Simulation summary

According to r²SCAN+rVV10, Pt4GeTe5 (R-3m) has a DOS within ~0.2 eV of EF of 0.420 states/eV per atom.

According to DFT (PBEsol), Nb5Ag (Cmmm) (under uniaxial strain of -0.8% in the [001] direction) has a DOS within ~0.2 eV of EF of 0.935 states/eV per atom, a ΔE vs. the undeformed cell of 0.526 meV per atom and a longitudinal stress in uniaxial tension (+) or compression (−) of -1.307 GPa.